Computed values

Crystal	Functional	Remark	Electron barrier from the lower sheet into the upper [eV]
ZrSeS on WS2	r2SCAN+rVV10 with HSE06 band edges	-	-1.026
1L-HfSSe/1L-WSi₂N₄	r2SCAN+rVV10 with HSE06 band edges	-	-1.847
1L-PtTeS/1L-WTeS	r2SCAN+rVV10 with HSE06 band edges	-	-0.768
1L-MoSSe/1L-GaGeTe	r2SCAN+rVV10 with HSE06 band edges	-	0.120
PtSSe on Mo0.25W0.75Se2	r2SCAN+rVV10 with HSE06 band edges	-	-0.266
GeH on PtTeSe	r2SCAN+rVV10 with HSE06 band edges	-	1.348
1L-WSe₂/1L-TiNBr	r2SCAN+rVV10 with HSE06 band edges	unreliable, as it has next to no gap	1.758
1L-MoTe₂/1L-MoSeTe	r2SCAN+rVV10 with HSE06 band edges	-	-0.277